Simulation summary

r2SCAN+rVV10 predicts that initially bare β-Si3N4(10-10), after adsorbing 0.8 HF per nm² (1.32 nm² cell) (remark: a rebuilt layer, which a real surface needn't reach; from a provisional projection) has a mean ICOHP in the starting surface of the nitrogen–silicon back bonds that remain intact, surface N subsequently bonded to 1 added H of -10.63 eV and an ICOHP_avg,after of retained N–Si back bonds for surface N coordinated by 1 added H of -8.66 eV.
r2SCAN+rVV10 predicts that Si(100)-(2×1):H (one H on each dimer atom) after adsorbing 2.5 HCl per nm² (1.18 nm² supercell) (remark: a rebuilt layer, which a real surface needn't reach; from a provisional projection) has an initial-state average ICOHP of the back bonds to Si left unbroken, for surface Si that gains 1 added H neighbours of -5.46 eV and a final-state average ICOHP of the unbroken back bonds to Si of surface Si atoms having 1 added H neighbors of -5.57 eV.
r2SCAN+rVV10 predicts that 4H-SiC(0001), with one H on each top Si atom, after adsorbing 2.0 HCl per nm² (0.98 nm² supercell) (remark: a rebuilt layer, which a real surface needn't reach; from a provisional projection; on the hexagonally stacked one of this polytype's two terraces) has a mean ICOHP in the starting surface of the carbon–silicon back bonds that remain intact, surface C subsequently bonded to 1 added H of -7.08 eV and an ICOHP_avg,after of retained C–Si back bonds for surface C coordinated by 1 added H of -7.28 eV.
r2SCAN+rVV10 predicts that α-cristobalite SiO2(101) with 4.9 F per nm², after adsorbing 0.6 HF per nm² (1.63 nm² cell) (remark: a rebuilt layer, which a real surface needn't reach; from a provisional projection) has an ICOHP before modification, averaged over the intact back bonds between Si and lifted surface O bound to 1 added H of -8.97 eV and a mean ICOHP per surviving O–Si back bond on the modified surface (lifted surface O bonded to 1 of the added H atoms) of -9.46 eV.
r2SCAN+rVV10 gives the surface formed by adsorbing 10.6 F per nm² on clean NiSi(010) (Miller indices in the Pnma cell whose shortest axis is b) (1.13 nm² supercell) (remark: a rebuilt layer, which a real surface needn't reach; from a provisional projection; the starting surface has a lower form) a mean ICOHP in the starting surface of the nickel–silicon back bonds that remain intact, surface Ni subsequently bonded to 1 added F of -2.20 eV and an ICOHP_avg,after of retained Ni–Si back bonds for surface Ni coordinated by 1 added F of -2.32 eV.